{"compound": "PtCo", "system": "(001) film, thickness ≈ 7 Å, Rh substituted for the outermost Pt", "method": "r2SCAN+SOC", "vacuum work function [eV]": 4.74}
{"compound": "Mg2TiAu3", "space_group": "P4/mmm", "system": "(101) surface, 12.1 Å film", "method": "DFT (PBEsol)", "vacuum work function [eV]": 4.05}
{"compound": "Pt2PdIn4", "space_group": "R-3m", "system": "(10-11) surface, 7.2 Å film", "method": "DFT-LDA", "vacuum work function [eV]": 4.36}
{"compound": "Ru2MnTa3(110)", "space_group": "No. 123", "system": "8.6 Å thick layer", "method": "r2SCAN+rVV10", "vacuum work function [eV]": 4.72}
{"compound": "Sn2InMg7(100)", "space_group": "No. 139", "system": "7.2 Å thick layer", "method": "MS-B86bl", "vacuum work function [eV]": 3.84}
{"compound": "CsCl-type AuSc(110)", "system": "14.2 Å thick layer", "method": "DFT (PBEsol)", "vacuum work function [eV]": 3.71}
{"compound": "ordered Ba0.5Ca0.5F(10-10)", "space_group": "No. 166", "system": "6.3 Å thick layer", "method": "HSEsol", "vacuum work function [eV]": 2.43}
{"compound": "SnGaAu4Sb2(100)", "space_group": "No. 139", "system": "11.2 Å thick layer", "method": "DFT (PBEsol)", "vacuum work function [eV]": 4.51}
{"compound": "CuInSn", "space_group": "R-3m", "system": "(11-20) surface, 8.9 Å film", "method": "DFT (r2SCAN)", "vacuum work function [eV]": 4.31}
{"compound": "AlTaSi(0001)", "space_group": "No. 153", "system": "13.5 Å thick layer", "method": "MS-B86bl", "vacuum work function [eV]": 3.80}
{"compound": "AuRu2Y3(110)", "space_group": "No. 123", "system": "7.2 Å thick layer", "method": "r2SCAN+D3(BJ)+SOC", "vacuum work function [eV]": 3.72}
{"compound": "Mo3W4Nb2(10-10)", "space_group": "No. 164", "system": "7.8 Å thick layer", "method": "hybrid DFT (HSE06)", "vacuum work function [eV]": 4.06}
{"compound": "NbHf2Sc3N6(010)", "space_group": "No. 12", "system": "4.7 Å thick layer", "method": "DFT (PBEsol)", "vacuum work function [eV]": 2.98}
{"compound": "inverse Heusler CoMn2Sb(110)", "system": "4.2 Å thick layer", "method": "vdW-DF-cx", "vacuum work function [eV]": 4.41}
{"compound": "GaAu(10-10)", "space_group": "No. 194", "system": "10.0 Å thick layer", "method": "DFT (PBEsol)", "vacuum work function [eV]": 4.28}
{"compound": "Pd2Nb", "system": "(010) film, thickness ≈ 10 Å, Ag substituted for the outermost Pd", "method": "DFT (r2SCAN)", "vacuum work function [eV]": 4.28}
{"compound": "BaRhIn2", "system": "(001) film, about 8 Å thick", "method": "hybrid DFT (HSE06)", "vacuum work function [eV]": 3.54}
{"compound": "Ga2IrBa(10-10)", "space_group": "No. 194", "system": "11.1 Å thick layer", "method": "SG4", "vacuum work function [eV]": 2.98}
{"compound": "Rh5Mg4Ge(110)", "space_group": "No. 123", "system": "6.5 Å thick layer", "method": "hybrid DFT (HSE06)", "vacuum work function [eV]": 4.34}
{"compound": "Al2GaNi4Y(11-20)", "space_group": "No. 166", "system": "10.0 Å thick layer", "method": "DFT-LDA", "vacuum work function [eV]": 4.50}
{"compound": "GaNiZr4(101)", "space_group": "No. 124", "system": "8.2 Å thick layer", "method": "hybrid DFT (HSE06)", "vacuum work function [eV]": 3.55}
{"compound": "MoIr3", "space_group": "P63/mmc", "system": "(10-10) surface, 4.7 Å film", "method": "DFT-LDA", "vacuum work function [eV]": 4.87}
{"compound": "BaMgAu2Ga", "space_group": "I-4m2", "system": "(100) surface, 4.4 Å film", "method": "vdW-DF-C09", "vacuum work function [eV]": 2.14}
{"compound": "PtPd2Ge2(010)", "space_group": "No. 36", "system": "13.6 Å thick layer", "method": "MS-B86bl", "vacuum work function [eV]": 4.42}